According to HSE06, a Ga-site vacancy complexed with a substitutional B impurity at the Ga site in zincblende GaAs (charge -1, spin 1, about Cs symmetry, nucleus: As with 4 Ga at 2.45 to 2.48 Å, 6.87 Å from the atom with the most spin, mean of 2 alike) (remark: the isotropic part lacks core polarization; in a test radical the isotropic part was over 25% off the all-electron value) has an A_iso(⁷⁵As) of 9.07 MHz and an axial hyperfine interaction parameter b for ⁷⁵As (where A∥ = a + 2b) of 8.50 MHz.